Compound & Space group & System & Theory & Remark & Result \\
\hline
L10 IrTa & - & +0.5% uniaxial strain along [100] & GGA-PBEsol & - & frequency of the lowest Γ-point optical mode (negative values denote imaginary frequencies) 125.3 1/cm \\
MoZn$_{3}$O$_{6}$ & R$\bar{3}$ & - & PET-OMat-S (machine-learned potential) & - & frequency of the lowest Γ-point optical mode (negative values denote imaginary frequencies) -82.56 1/cm \\
Ga$_{4}$PAsSb$_{2}$ & Pmm2 & -1.5% uniaxial strain along [010] & GGA-PBEsol & - & frequency of the lowest Γ-point optical mode (negative values denote imaginary frequencies) 52.31 1/cm \\
GaOsMoLi & F$\bar{4}$3m & on the lattice of LiMoOsAl & PET-MAD-S 1.6 (machine-learned potential) & - & frequency of the lowest Γ-point optical mode (negative values denote imaginary frequencies) 176.7 1/cm \\
Zr2SSeTe2 & #156 & at 0.5 GPa & r2SCAN+D3(BJ) & - & frequency of the lowest Γ-point optical mode (negative values denote imaginary frequencies) 26.14 1/cm \\
GaCd$_{2}$CuTe$_{4}$ & I$\bar{4}$2m & - & r²SCAN & - & frequency of the lowest Γ-point optical mode (negative values denote imaginary frequencies) 45.02 1/cm; lattice thermal conductivity at 300 K, averaged over x, y and z 4.544 W/(m K); lattice thermal conductivity κ$_{⊥}$ (normal to c) at 300 K 4.608 W/(m K); c-axis lattice thermal conductivity at 300 K 4.416 W/(m K); mean phonon thermal conductivity κ$_{ph}$ at 300 K, excluding phonon-isotope scattering 4.609 W/(m K) \\
Ti$_{2}$N$_{2}$O & I4/mmm & - & PET-MAD-S 1.6 (machine-learned potential) & - & frequency of the lowest Γ-point optical mode (negative values denote imaginary frequencies) 197.7 1/cm; lattice thermal conductivity at 300 K, averaged over x, y and z 24.33 W/(m K); lattice thermal conductivity κ$_{⊥}$ (normal to c) at 300 K 24.69 W/(m K); c-axis lattice thermal conductivity at 300 K 23.61 W/(m K); mean phonon thermal conductivity κ$_{ph}$ at 300 K, excluding phonon-isotope scattering 24.52 W/(m K) \\
Y3PdAg2 & P-3m1 & - & HSE & - & frequency of the lowest Γ-point optical mode (negative values denote imaginary frequencies) 39.24 1/cm \\
Hg$_{4}$SiGe$_{3}$Te$_{4}$ & P3m1 & -2.25% biaxial strain in the (0001) plane & r²SCAN & - & frequency of the lowest Γ-point optical mode (negative values denote imaginary frequencies) 35.13 1/cm \\
Bi$_{3}$Ba$_{2}$ & Immm & +1% biaxial strain in the (001) plane & r²SCAN & - & frequency of the lowest Γ-point optical mode (negative values denote imaginary frequencies) 41.74 1/cm \\
VTiSi & P4/nmm & -1% uniaxial strain along [100] & HSE & - & frequency of the lowest Γ-point optical mode (negative values denote imaginary frequencies) 170.0 1/cm \\
VTa$_{2}$N$_{3}$ & Ima2 & - & PET-OMat-S (machine-learned potential) & - & frequency of the lowest Γ-point optical mode (negative values denote imaginary frequencies) 137.2 1/cm \\
hexagonal FeInO$_{3}$ & - & at 9 GPa & GGA-PBEsol & not the ground state; doubtful & frequency of the lowest Γ-point optical mode (negative values denote imaginary frequencies) 82.77 1/cm \\
CdAg$_{2}$SiSe$_{4}$ & I$\bar{4}$2m & +1% uniaxial strain along [001], other dimensions held & HSE & - & frequency of the lowest Γ-point optical mode (negative values denote imaginary frequencies) 35.02 1/cm \\
Na3In3SeS5 & P31m & at 1.5 GPa & GGA-PBEsol & - & frequency of the lowest Γ-point optical mode (negative values denote imaginary frequencies) 82.96 1/cm \\
B$_{4}$P$_{2}$BiSb & P$\bar{4}$m2 & - & PET-OMat-S (machine-learned potential) & - & frequency of the lowest Γ-point optical mode (negative values denote imaginary frequencies) 90.15 1/cm \\